Calculated properties

Within r2SCAN, a stack of HfO2/SiO2 on Si(001) (interface 3, the second interface of SiO2 with HfO2) (remark: one small model of the interface; the same calculation in HSE06 missed its lab check) is found to have a hole barrier from the VBM of amorphous SiO2 to the VBM of amorphous HfO2 (valence band offset) of -0.55 eV and a conduction band step going from amorphous SiO2 up to amorphous HfO2 of -1.37 eV. a stack of SiO2 on Si(110) (interface 2) was studied in HISS (remark: one small model of the interface; the same calculation in HSE06 missed its lab check), where its valence band discontinuity, Ev(Si) − Ev(amorphous SiO2) equals 4.10 eV and its height of the amorphous SiO2 conduction band edge above that of Si equals 3.04 eV. Within rev-vdW-DF2, ML MoS2 atop polar ML CuBiP2S6 (2×2 MoS2 on the Cu-free side of a 1×1 polar layer, the latter strained to match with its dipole pointing away from the interface) (remark: not checked against measurements) is found to have a ΔEv (MoS2 edge minus polar-layer edge) of 0.380 eV, an E_VBM(MoS2) − E_vac(below the polar layer) of -5.754 eV, a CBO (MoS2 CBM minus polar-layer CBM) of 0.098 eV and an EC of MoS2 relative to E_vac on the polar-layer side of the stack of -4.060 eV. Within HSE06, pseudomorphic Al0.25Ga0.75N on GaN(0001) (interface #2, Al0.25Ga0.75N in contact with the (000-1) N face of GaN) (remark: the alloy is an ordered stand-in; this method missed its lab check) is found to have a valence band offset (VBM of GaN less that of Al0.25Ga0.75N) of 0.21 eV. Within HSE06, a stack of Si3N4 on the polar faces of Al0.25Ga0.75N (interface #2, Si3N4 in contact with the (000-1) N face of Al0.25Ga0.75N) (remark: one small model of the interface; this method missed its lab check) is found to have a ΔEv (Al0.25Ga0.75N VBM − a-Si3N4 VBM) of -0.50 eV and a conduction-band discontinuity ΔEc, amorphous Si3N4 minus Al0.25Ga0.75N of 1.22 eV. Within rev-vdW-DF2, monolayer SnS2 on a polar monolayer of CuInP2Se6 (√3×√3 on 1×1 cells, rotated by 30°, the polar layer strained to fit, the polar layer's dipole towards SnS2, which lies on its side with the Cu) (remark: not checked against measurements) is found to have a ΔEv (SnS2 edge minus polar-layer edge) of -1.208 eV, an E_VBM(SnS2) − E_vac(below the polar layer) of -7.000 eV and an EC of SnS2 relative to E_vac on the polar-layer side of the stack of -5.449 eV. Within HSE06+D3(BJ), a stack of amorphous Al2O3 on monolayer MoS2 (the stack's interface 1) (remark: one small model of the interface; this method missed its lab check) is found to have a valence band offset (VBM of monolayer MoS2 less that of amorphous Al2O3) of 0.54 eV and a conduction band offset (CBM of amorphous Al2O3 less that of monolayer MoS2) of 2.78 eV. a stack of nitrided GeO2 on Ge(001) (the stack's interface 1) was studied in r2SCAN (remark: one small model of the interface; the same calculation in HSE06 missed its lab check), where its valence band discontinuity, Ev(Ge) − Ev(amorphous GeO2) equals 2.81 eV and its height of the amorphous GeO2 conduction band edge above that of Ge equals 0.86 eV.